According to HSE06 on r2SCAN geometries, an In atom (bonded to 6 O; 2.95 Å from the defect) at interstitial H (charge -1; as a hydroxyl; nearest metals Zn at 2.4 Å, Zn at 2.5 Å, In at 2.7 Å, In at 2.9 Å and In at 3.0 Å) in amorphous In-Ga-Zn-O (In:Ga:Zn = 2:1:2) (remark: such values missed their lab check, which had only other elements; a learned potential made the glass; it may ionize in a larger cell; metals trap two of the electrons, and in HSE06 such forms are almost never as stable as charge +1; includes a lasting rearrangement of the glass) has a quadrupole coupling C_Q of ¹¹⁵In of 236 MHz.
At the RPBE//r2SCAN+rVV10 level, the ligand transfer F* + HCl → Cl* + HF, which hands Cl to a top La atom (originally bonded to 9 F) on LaF3(0001) (1.33 nm² cell) (remark: not checked against measurements) shows an energy of the most strongly bound state found (relative to the separated reactants) of -0.29 eV and a reaction energy (from the most strongly bound state found to the separated products) of 0.35 eV.
According to r2SCAN+rVV10, the reaction Si-Si + H2S → Si-SH + H-Si of one molecule with one Si-Si bond in silicon (amorphous, hydrogenated, 10 at.% H, cell formula H12Si108) (selected typical bond: 2.36 Å, target Si coordination: 4 Si, leaving Si coordination: 4 Si, angles to the bond at the leaving atom: 88°, 102°, 111°) (remark: barely checked against measurements; a learned potential made the glass; other bonds change too; some cells of the glass have a lower form; probably about 0.2 eV too low, to judge by coupled cluster on molecules) has a transition-state energy (relative to the free gas and the empty glass) of 2.80 eV.
At the rev-vdW-DF2 level, *SiHCl2 → *SiCl2 + *H over Rh(100) (remark: the saddle is mainly another motion than the bond's breaking) shows a Si-H distance in the transition state (breaking bond) of 1.51 Å, a magnitude of the transition state's imaginary frequency (rigid slab) of 57 cm-1, a net Bader charge on the adsorbate in the transition state of 0.08 e and a zero-point correction to the forward barrier of -0.02 eV.